Computed values

- wolfram (W) in Pm-3n, interstitial Ni: r²SCAN Ni Bader charge -0.90 e, magnetic moment on the Ni atom 0 Bohr magnetons, relaxation volume 14.9 Å3, shortest Ni-W interatomic distance 2.20 Å
- clean NiSi(010) (Pnma setting, b the shortest axis), surface Ni atom (bonded to 4 Si, and to I of the adsorbate; 0.2 Å above the adsorbate-free surface's top heavy atom; one of 2 alike) beside reacted HfI4 (split into HfI2 (on Ni and Si), I (on Ni) and I (on Si)), surface concentration Γ = 0.89 nm⁻²: r²SCAN on r²SCAN+rVV10 geometries (remark: the thin slab distorts; the surface is metastable, as it has a lower form; other products may be lower) Bader charge on Ni in the ground state -0.43 e, q_Bader(Ni) with the core hole (hole charge included) -0.04 e
- Ni(111) (clean surface), surface Ni atom (bonded to H and 9 Ni; level with the adsorbate-free surface's top heavy atom; one of 2 alike) beside the adsorbed product of the step SiH4 → SiH3* + H*, surface concentration Γ = 1.20 nm⁻²: r²SCAN on r²SCAN+rVV10 geometries (remark: the product may have lower forms) Bader charge on Ni in the ground state 0.03 e, q_Bader(Ni) with the core hole (hole charge included) 0.19 e, ground-state spin moment localized on Ni 0.65 Bohr magnetons, local spin moment of Ni in the presence of the core hole -0.03 Bohr magnetons